Simulation summary

1. BaPbMgN6Ge6O6 [R3]: MACE-MPA-0 (machine-learned potential) Γ-point frequency of the computational cell's topmost phonon branch 738.2 cm⁻¹, enthalpy of mixing ΔH_mix from the R-3 end members Ba2MgN6Ge6O6 and Pb2MgN6Ge6O6 1.398 meV atom⁻¹
2. K2MoOF5 [I4mm]: PET-OMat-S (machine-learned potential) Γ-point frequency of the computational cell's topmost phonon branch 851.6 cm⁻¹
3. SrPb2Te2Se [C2]: PET-OMat-S (machine-learned potential) Γ-point frequency of the computational cell's topmost phonon branch 137.5 cm⁻¹, enthalpy of mixing ΔH_mix from the Immm end members SrPb2Te3 and SrPb2Se3 12.53 meV atom⁻¹
4. Y3Al3In2N8 [P2/m]: MACE-MPA-0 (machine-learned potential) Γ-point frequency of the computational cell's topmost phonon branch 667.4 cm⁻¹
5. KNaTlPO4 [I-4]: SevenNet-l3i5 (machine-learned potential) Γ-point frequency of the computational cell's topmost phonon branch 932.3 cm⁻¹
6. Nb6IrAu [Pm-3]: PBEsol Γ-point frequency of the computational cell's topmost phonon branch 282.7 cm⁻¹, Poisson's ratio (Voigt–Reuss–Hill average) 0.316, polycrystalline longitudinal elastic wave velocity v_l 5.451 km/s, polycrystalline transverse sound velocity 2.825 km/s, elastic Debye temperature θ_D 366.2 K
7. BaCu2AgIn [I4mm]: PET-OMat-S (machine-learned potential) Γ-point frequency of the computational cell's topmost phonon branch 169.2 cm⁻¹
8. Tl2TeCl4IBr [I4]: PET-OMat-S (machine-learned potential) Γ-point frequency of the computational cell's topmost phonon branch 254.4 cm⁻¹, enthalpy of mixing ΔH_mix from the I4/m end members Tl2TeCl4I2 and Tl2TeCl4Br2 1.897 meV atom⁻¹